{"formula": "low-density amorphous InGaZnO4 (5.53 g/cm³)", "case": "O atom (neighbours Ga at 1.83 Å (which has 4 O), Ga at 1.83 Å (4 O), In at 2.08 Å (5 O)), defect-free, melt-quenched sample 4, broadened by 1 eV, energy scale aligned to the experimental peak of ZnO", "xc": "r²SCAN with half a core hole", "remark": "such values missed their lab check; a learned potential made the glass", "leading-edge position of the O K-edge XAS at σ_abs = 0.25 Mb [eV]": 533.18, "O K-edge XAS centroid (528–548 eV) [eV]": 539.13, "E_peak (O K-edge XAS, peak 1 of 2) [eV]": 535.5, "energy of the 2nd of 2 peaks in the O K-edge XANES [eV]": 538.1}
{"formula": "amorphous In-Ga oxide (In:Ga = 1:1)", "case": "O atom (neighbours Ga at 1.85 Å (which has 5 O), In at 2.07 Å (5 O), In at 2.09 Å (6 O)), defect-free, quenched sample 2, 1 eV broadening, energy scale calibrated to ZnO's measured peak", "xc": "r²SCAN with half a core hole", "remark": "such values missed their lab check; a learned potential made the glass", "leading-edge position of the O K-edge XAS at σ_abs = 0.25 Mb [eV]": 531.47, "O K-edge XAS centroid (528–548 eV) [eV]": 539.21, "E_peak (O K-edge XAS, peak 1 of 3) [eV]": 533.2, "energy of the 2nd of 3 peaks in the O K-edge XANES [eV]": 540.3, "energy of the 3rd of 3 peaks in the O K-edge XAS spectrum [eV]": 546.2}
{"formula": "a-InGaZnO (In:Ga:Zn = 3:1:2)", "case": "O atom (neighbours Zn at 1.91 Å (which has 4 O), In at 2.03 Å (4 O), In at 2.12 Å (5 O)), defect-free, melt-quenched sample 3, broadened by 1 eV, energy scale aligned to the experimental peak of ZnO", "xc": "r²SCAN with half a core hole", "remark": "such values missed their lab check; a learned potential made the glass", "leading-edge position of the O K-edge XAS at σ_abs = 0.25 Mb [eV]": 531.37, "O K-edge XAS centroid (528–548 eV) [eV]": 538.49, "E_peak (O K-edge XAS, peak 1 of 3) [eV]": 533.7, "energy of the 2nd of 3 peaks in the O K-edge XANES [eV]": 536.1, "energy of the 3rd of 3 peaks in the O K-edge XAS spectrum [eV]": 542.9}
{"formula": "amorphous In-Ga oxide (In:Ga = 3:1)", "case": "O atom (neighbours In at 1.99 Å (which has 4 O), In at 2.05 Å (5 O), In at 2.13 Å (6 O); 2.01 Å from the defect) at an O vacancy (charge +2; the missing O was bonded to 3 In; nearest metals In at 2.2 Å, In at 2.3 Å, In at 2.3 Å, In at 3.6 Å and In at 3.6 Å), 1 eV broadening, energy scale calibrated to ZnO's measured peak", "xc": "r²SCAN with a full core hole", "remark": "such values missed their lab check; a learned potential made the glass", "leading-edge position of the O K-edge XAS at σ_abs = 0.25 Mb [eV]": 531.13, "O K-edge XAS centroid (528–548 eV) [eV]": 538.77, "E_peak (O K-edge XAS, peak 1 of 3) [eV]": 533.5, "energy of the 2nd of 3 peaks in the O K-edge XANES [eV]": 539.6, "energy of the 3rd of 3 peaks in the O K-edge XAS spectrum [eV]": 545.8}
{"formula": "amorphous In-Zn oxide (In:Zn = 1:1)", "case": "O atom (neighbours Zn at 1.99 Å (which has 3 O), In at 2.08 Å (5 O), In at 2.11 Å (5 O), Zn at 2.42 Å (4 O); 2.39 Å from the defect) at an O vacancy (charge 0; the missing O was bonded to 1 In and 3 Zn; nearest metals Zn at 1.5 Å, Zn at 1.7 Å, Zn at 1.7 Å, Zn at 2.7 Å and In at 3.0 Å), 1 eV broadening, energy scale calibrated to ZnO's measured peak", "xc": "r²SCAN with a full core hole", "remark": "such values missed their lab check; a learned potential made the glass; it may ionize in a larger cell; includes a lasting rearrangement of the glass", "leading-edge position of the O K-edge XAS at σ_abs = 0.25 Mb [eV]": 531.10, "O K-edge XAS centroid (528–548 eV) [eV]": 538.23, "E_peak (O K-edge XAS, peak 1 of 2) [eV]": 533.4, "energy of the 2nd of 2 peaks in the O K-edge XANES [eV]": 542.0}